First-principles data

When orthorhombic intermetallic Ca$_2$PdGa$_3$ (Fmmm, orthorhombic) is calculated with DFT-PBEsol, the D(E) averaged from about 0.4 eV below to about 0.4 eV above E$_F$ is 0.481 states/eV per atom. We ran DFT (LDA) on rhombohedral intermetallic Sr$_3$Ir$_7$Cu$_2$ (R$\bar{3}$m, rhombohedral) (at 2.5 GPa) (remark: doubtful) and found that its D(E) averaged from about 0.4 eV below to about 0.4 eV above E$_F$ is 1.003 states/eV per atom. When tetragonal intermetallic HfMnRhFe (P$\bar{4}$2m, tetragonal) is calculated with DFT-PBEsol, the D(E) averaged from about 0.4 eV below to about 0.4 eV above E$_F$ is 0.782 states/eV per atom, the spin polarization ratio near the Fermi energy is 45.86 % and the maximum atom-resolved spin moment is 3.265 μ_B. We ran DFT-PBEsol on rhombohedral intermetallic Mg$_2$ScPd$_9$ (R$\bar{3}$m, rhombohedral) (at 12 GPa) and found that its D(E) averaged from about 0.4 eV below to about 0.4 eV above E$_F$ is 0.612 states/eV per atom. We ran DFT-r2SCAN on monoclinic NbP$_2$Si$_2$Ta (Pm, monoclinic) and found that its D(E) averaged from about 0.4 eV below to about 0.4 eV above E$_F$ is 0.405 states/eV per atom, its Poisson's ratio (Voigt–Reuss–Hill average) is 0.284, its longitudinal acoustic velocity (polycrystalline average) is 5.936 km/s, its shear sound speed (polycrystalline) is 3.262 km/s and its Debye temperature from elastic constants is 424.1 K. We ran DFT-r2SCAN on Ti9O17 (P-1) (+2% biaxial strain in the (010) plane) and found that its D(E) averaged from about 0.4 eV below to about 0.4 eV above E$_F$ is 0.542 states/eV per atom, its E$_{strain}$ is 9.297 meV atom⁻¹ and its avg. in-plane stress (+ = tension) is 6.786 GPa. We ran DFT (LDA) on Ag2CuSnTe4 (Ama2) and found that its D(E) averaged from about 0.4 eV below to about 0.4 eV above E$_F$ is 0.471 states/eV per atom. We ran DFT-PBEsol on tetragonal intermetallic Ti$_5$CuNi$_2$ (P4$_2$/mmc, tetragonal) and found that its D(E) averaged from about 0.4 eV below to about 0.4 eV above E$_F$ is 1.493 states/eV per atom, its max. Γ phonon freq. (computed cell) is 280.5 1/cm and its ΔE vs. I4/mmm order is -3.361 meV atom⁻¹.